When the point defect Au_Mg in MgAl2O4 spinel (under the most favourable growth conditions for the dopant, Δμ_Au = 0 eV and Δμ_Mg = -5.14 eV relative to the elemental phases) is calculated with r2SCAN with HSE06 band edges (remark: not checked against measurements), the formation energy (charge +2, Fermi level at VBM) is 0.35 eV, the formation energy (charge +1, Fermi level at VBM) is 1.49 eV, the formation energy (charge 0, Fermi level at VBM) is 3.56 eV, the formation energy (charge -1, Fermi level at VBM) is 7.01 eV, the formation energy (charge -2, Fermi level at VBM) is 14.80 eV and the formation energy for EF in the middle of the band gap is 3.42 eV.
When the point defect Pt_Nb in ferroelectric LiNbO3 (under the most favourable growth conditions for the dopant, Δμ_Pt = -0.03 eV and Δμ_Nb = -7.72 eV relative to the elemental phases) is calculated with r2SCAN with HSE06 band edges (remark: an unsure finite-size correction; not checked against measurements), the formation energy (charge +5, Fermi level at VBM) is -2.68 eV.
When the point defect Ti_i in rock-salt PbSe (Fm-3m, no. 225) (growth conditions chosen to minimise the dopant's formation energy, Ti chemical potential -1.45 eV referenced to the element) is calculated with r2SCAN+rVV10 with HSE06 band edges (remark: a lower state may be missing; not checked against measurements), the formation energy (charge +4, Fermi level at VBM) is -0.22 eV, the formation energy (charge +3, Fermi level at VBM) is 0.32 eV, the formation energy (charge +2, Fermi level at VBM) is 1.03 eV and the formation energy for EF in the middle of the band gap is 1.22 eV.
We ran r2SCAN with HSE06 band edges + a polaron self-interaction correction on the point defect Ag_Mg in ordered Mg0.25Zn0.75Se (P-43m, no. 215) (ordered alloy, at the chemical-potential limit that minimizes the defect formation energy, μ_Ag = -0.18 eV and μ_Mg = -2.9 eV referenced to the elements) (remark: not checked against measurements) and found that its formation energy (charge 0, Fermi level at VBM) is 0.69 eV.